1. pristine Ru(0001), reaction HfCl4 → HfCl3* + Cl* at a full inhibitor layer of diethyl disulfide (bound by Et2S2 → 2 C2H5S*; 2.5 per nm²), 1.57 nm² cell: r²SCAN+rVV10 (remark: not checked against measurements; the inhibitors move aside, over an unknown barrier) reaction energy with the products still adsorbed, referenced to the separated reactants -1.07 eV